First-principles data

crystal, symmetry, system, functional, remark, result
"Si–C scission (cluster: Si(OSiH3)(OH)2-CH3, model for: low-k OSG, etchant: aq. OH⁻)", -, "3 further explicit waters, etchant at 1 mol/L, associative path", DLPNO-CCSD(T)/CBS//B3LYP-D4 plus ωB97M-V/SMD solvation, this method missed its lab check, "ΔGRC relative to isolated reactants (T = 25 °C) -5.3 kJ mol⁻¹; Gibbs free energy of the first transition state (Si-O bond formation and H transfer) relative to the separated reactants at 25 °C 56.6 kJ mol⁻¹; G(adduct intermediate) − G(separated reactants) at 25 °C 27.5 kJ mol⁻¹; G(TS2) − ΣG(isolated reactants) for Si–C bond breaking with H transfer at 25 °C 123.6 kJ mol⁻¹; product-complex free energy at 25 °C, referenced to the free reactants -102.3 kJ mol⁻¹"
"first Si-N cleavage intermediate (silicon nitride cluster model Si(OH)3-N(SiH3)2, etching species H2PO4⁻, aqueous)", -, "3 further explicit waters, etchant at 1 mol/L, associative path; at this point: adduct", B3LYP-D4/C-PCM, -, Si-N bond distance (bond to the leaving group) 1.754 Å
lone Cu ad-atom on Mg(0001), -, -, transition-state theory on PBEsol with r2SCAN+rVV10's prefactor, "the same calculation in r2SCAN+rVV10 missed its lab check on barriers; only a scale, as the barrier is under 3 kT", adatom hop rate per path along the easy diffusion direction at 25 °C 1.4e+12 s⁻¹; adatom hop rate per path along the easy diffusion direction at 100 °C 1.5e+12 s⁻¹; adatom hop rate per path along the easy diffusion direction at 250 °C 1.7e+12 s⁻¹; adatom hop rate per path along the easy diffusion direction at 400 °C 1.7e+12 s⁻¹
"InGaZnO4 (amorphous, low density, 5.53 g/cm³)", -, "O atom (bonded to 2 In, 1 Ga and 1 Zn; 2.94 Å from the defect) at an O vacancy (charge 0; the missing O was bonded to 2 In and 2 Zn; nearest metals In at 1.6 Å, In at 1.9 Å, Zn at 2.4 Å, Zn at 3.1 Å and Ga at 3.6 Å)", DFT (r2SCAN), not checked against measurements; a learned potential made the glass; with the core hole its sign may differ, "O 1s binding energy shift in the initial-state approximation, relative to the O mean in the pristine film 0.43 eV; O 1s binding energy shift without final-state effects, relative to the same atom in the absence of the defect -0.02 eV"
Al3Sc, "Pm-3m, #221", "free-standing 1.02 nm thick (100) film, 5 atomic layers, both faces Al-terminated, 300 K, current along [010], by projection on atomic spheres", DFT (r2SCAN), -, fraction of the ballistic conductance carried by layer 1 from the top (Al) 15.8 %; relative contribution of atomic layer 2 from the top (aluminum and scandium) to the ballistic conductance 30.1 %; fraction of the ballistic conductance carried by layer 3 from the top (Al) 8.3 %
adlayer of atomic Mo on Mo/N-terminated β-Mo2N(001), -, 1.08 nm² cell, rev-vdW-DF2, not checked against measurements, "average formation energy per adsorbate with respect to solid Mo, 0.9 adsorbates/nm² 2.04 eV"
β-ZrF4(-111), -, "reaction Zr* + 4 F* + SiCl4(g) → Zr vacancy + ZrF3Cl(g) + SiFCl3(g) at a top Zr atom (originally bonded to 6 F), 1.80 nm² cell", r2SCAN+rVV10, this method missed its lab check on which materials etch, energy of the overall reaction per atom removed 2.40 eV
freestanding (001)-oriented tetragonal ZrO2 (P42/nmc) thin film with a thickness of 6 cation layers, -, "indexed on a 3.6 × 3.6 × 5.2 Å cell, with 1 × (O replaced by 2 Cl) on each face per 26 Å² cell", r2SCAN+rVV10, not checked against measurements; it may have no barrier to the lower form; only metastable, "⟨q_Bader⟩ of cations in cation layer 1 (surface layer = 1, average of both faces) 2.56 e; ⟨q_Bader⟩ of cations in cation layer 2 (surface layer = 1, average of both faces) 2.69 e; ⟨q_Bader⟩ of cations in cation layer 3 (surface layer = 1, average of both faces) 2.69 e"